Calculated properties

Calculations on the (110) surface of MgScZnIn (F-43m) (21.6 Å film) with DFT (r2SCAN) yield a vacuum work function of 4.18 eV.
Calculations on a (100)-oriented surface of monoclinic MgCoZn₁₂ (C2/m) (film 10.4 angstroms in thickness) with DFT (LDA) yield a vacuum work function of 3.51 eV.